First-principles data

The (010) facet of Co1 Ge2 Zr2 [C2/m, no. 12] (3.9 Å thick film) was studied in HSE06, where its DOS near E_F (about ±0.2 eV) equals 0.562 states/eV per atom. The (100) facet of Ru1 Si3 Th1 [I4mm, no. 107] (8.4 Å thick film) was studied in r²SCAN+SOC, where its DOS near E_F (about ±0.2 eV) equals 0.495 states/eV per atom. Pt2PdCu3 [P4/mmm] was studied in PBEsol, where its DOS near E_F (about ±0.2 eV) equals 0.997 states/eV per atom, its Hill shear modulus equals 63.95 GPa, its Hill-averaged Young's modulus equals 174.3 GPa, its single-crystal elastic constant C11 equals 311.6 GPa, its single-crystal elastic constant C12 equals 153.6 GPa and its single-crystal elastic constant C13 equals 190.9 GPa. The (11-20) facet of As2 Ti1 Zr1 [R3m, no. 160] (3.7 Å thick film) was studied in PBEsol, where its DOS near E_F (about ±0.2 eV) equals 0.803 states/eV per atom.